Computed values

Within phonons alone in r2SCAN, at 300 K, orthorhombic YScSi2H2 [Amm2] is found to have an electron mean free path λ at 300 K (r2SCAN) of 14.6 nm.

hexagonal KSr3Cu4 [P-6m2] was studied in phonons alone in r2SCAN, at 300 K, where its electron mean free path λ at 300 K (r2SCAN) equals 20.2 nm.

Within phonons alone in r2SCAN, at 300 K, cubic Ni2BeSi [Fm-3m] is found to have an electron mean free path λ at 300 K (r2SCAN) of 10.9 nm.

orthorhombic La2MgCu2 [Cmmm] was studied in phonons alone in r2SCAN, at 300 K, where its electron mean free path λ at 300 K (r2SCAN) equals 3.6 nm.

tetragonal TaGeAs [P4/nmm] was studied in phonons alone in r2SCAN, at 300 K, where its electron mean free path λ at 300 K (r2SCAN) equals 7.4 nm.

Within phonons alone in r2SCAN, at 300 K, rhombohedral ScTiN2 [R-3m] is found to have an electron mean free path λ at 300 K (r2SCAN) of 6.8 nm.

ThIrSi2 [Cmcm] was studied in phonons alone in r2SCAN, at 300 K, where its electron mean free path λ at 300 K (r2SCAN) equals 7.7 nm.

tetragonal NiPtCuGa [P4/nmm] was studied in phonons alone in r2SCAN, at 300 K, where its electron mean free path λ at 300 K (r2SCAN) equals 23.1 nm.

tetragonal RbCo2As2 [I4/mmm] was studied in phonons alone in r2SCAN, at 300 K, where its electron mean free path λ at 300 K (r2SCAN) equals 11.2 nm.

Within phonons alone in r2SCAN, at 300 K, orthorhombic Hf2Al3 [Fdd2] is found to have an electron mean free path λ at 300 K (r2SCAN) of 6.4 nm.

tetragonal Pt5InSi [P4/mmm] was studied in phonons alone in r2SCAN, at 300 K, where its electron mean free path λ at 300 K (r2SCAN) equals 11.1 nm.

Within phonons alone in r2SCAN, at 300 K, Heusler LiAg2In [Fm-3m] is found to have an electron mean free path λ at 300 K (r2SCAN) of 13.1 nm.

Ca2Pt7AlP3 [I-4m2] was studied in phonons alone in r2SCAN, at 300 K, where its electron mean free path λ at 300 K (r2SCAN) equals 4.3 nm.

cubic Nb2TcOs [Fm-3m] was studied in phonons alone in r2SCAN, at 300 K, where its electron mean free path λ at 300 K (r2SCAN) equals 3.7 nm.

Within phonons alone in r2SCAN, at 300 K, Ti2GeSi3 [C2] is found to have an electron mean free path λ at 300 K (r2SCAN) of 11.2 nm.

hexagonal Ac2Ir2I [P6_3/mmc] was studied in phonons alone in r2SCAN, at 300 K, where its electron mean free path λ at 300 K (r2SCAN) equals 2.2 nm.